DFT results

Task: estimate the PBEsol result for RuNiSi4 (space group P4/mmm).
Answer: density of states within about 0.4 eV of the Fermi level 0.343 states/eV per atom

Q: What does r2SCAN give for indium at the palladium position in Pt2Pd2GeSn (space group Pmmm) (12.5% In doping)?
A: The lattice constant a is 4.105 Å, the lattice constant b is 3.812 Å, the lattice constant c is 7.005 Å, the mean distance from the doped site to its 9 nearest neighbours is 2.804 Å and the change in volume per atom is 1.880 %.

Q: What does PBEsol give for a sheet of Ge4TeS3Se4?
A: The density of states within about 0.4 eV of the Fermi level is 0.298 states/eV per atom.

Q: What does r2SCAN give for Sr7Mg (space group P-6m2)?
A: The volume is 51.4 Å³ per atom.

Task: estimate the PBE result for the InGaSbAs (11-20) surface (space group R3m) (4.3 Å thick) (remark: doubtful: it includes the strain energy of another functional's geometry).
Answer: surface energy 0.38 J/m²

Q: What does PET-OMAD-S (machine-learned potential) give for MgCd4SSe4 (space group Imm2)?
A: The energy of formation is -0.72 eV per atom.

Task: estimate the PBE result for Mn3Sn (space group P63/mmc).
Answer: lattice constant a 5.445 Å, lattice constant c 4.318 Å, density 8.495 g/cm³, mean distance to the nearest neighbour 2.536 Å and shortest distance between two atoms 2.472 Å
In the lab, it shows a = 5.66, c = 4.53 Å (hexagonal DO19).

Q: What does PBE+D3(BJ) give for a neutral W-on-Mo antisite in TaWMo2Se8 (space group P-6m2) (36-atom cell)?
A: The mean outward shift of the defect site's first shell of neighbours is 0.002 Å and the largest shift of a host atom is 0.005 Å.

Q: What does rVV10 give for MoTe4Br (space group P-1)?
A: The energy of formation is -0.26 eV per atom.

Q: What does PBEsol give for iodine at the selenium position in WMoS3Se (space group P3m1) (substituted fraction x = 1/4)?
A: The theoretical widest gap near the Fermi level is 0.391 eV and the theoretical gap between filled and empty levels is 0.000 eV.

Q: What does MACE-MPA-0 (machine-learned potential) give for MgZnSe2 (space group R-3m) (remark: without LO-TO splitting)?
A: The top optical phonon is 247 cm⁻¹.

Task: estimate the rev-vdW-DF2 result for the neutral arsenic self-interstitial in skutterudite LaOs4As12 (34 atoms per supercell, pure elements as reference) (remark: doubtful: it includes the strain energy of another functional's geometry).
Answer: defect formation energy 3.47 eV

Task: estimate the r2SCAN result for the (100) face of TiSi (titanium monosilicide) (space group Cmmm) (3.6 Å thick).
Answer: density of states within about 0.2 eV of the Fermi level 0.942 states/eV per atom

Task: estimate the PBE+D3(BJ) result for a two-dimensional crystal of Janus SnSSe (2 monolayers) (remark: doubtful).
Answer: ionization potential 5.84 eV

Task: estimate the PBE result for La2YAl3O9 (space group P-3m1).
Answer: volume 10.8 Å³ per atom

Task: estimate the PBEsol result for the ordered PbSe0.8Te0.2 (100) surface (space group C2/m) (12.6 Å thick).
Answer: mean distance to the nearest neighbour 2.890 Å, distance between the film's outermost nuclei 11.17 Å and shortest distance between two atoms 2.802 Å

Task: estimate the LDA (VWN) result for the (100) surface of MnP-type NiSi (space group Pnma) (10.2 Å film).
Answer: density of states within about 0.2 eV of the Fermi level 0.433 states/eV per atom

Q: What does PET-OMAD-S (machine-learned potential) give for Bi3SbS2Te3Se (space group Cm) (remark: doubtful: it includes the strain energy of another functional's geometry)?
A: The energy of mixing from Bi3SbS2Te4 and Bi3SbS2Se4 in the Cm structure is 6.168 meV/atom.

Q: What does PBEsol give for the (100) surface of CoAuAs2S2 (space group P21) (17.6 Å film) (remark: doubtful: it includes the strain energy of another functional's geometry)?
A: The surface energy is 0.81 J/m².

Task: estimate the PBEsol result for the L21 MnNi2Sb (110) surface (6.3 Å thick).
Answer: mean distance to the nearest neighbour 2.520 Å, distance between the film's outermost nuclei 4.605 Å and shortest distance between two atoms 2.475 Å

Task: estimate the HSE06@PBE result for Zn4Si3GeN8 (space group P1).
Answer: theoretical widest gap near the Fermi level 4.590 eV and theoretical gap between filled and empty levels 4.590 eV

Q: What does PBEsol give for the ordered Cd0.4Zn0.6S (11-20) surface (space group R3m) (3.9 Å thick)?
A: The surface energy is 0.35 J/m².

Q: What does SevenNet-0 (machine-learned potential) give for VAlBi (space group P3112)?
A: The volume is 19.3 Å³ per atom.

Task: estimate the PBEsol result for w-aluminum nitride.
Answer: theoretical band gap 4.11 eV
In the lab, it shows a band gap of 6.2 eV (wurtzite, 300 K, direct).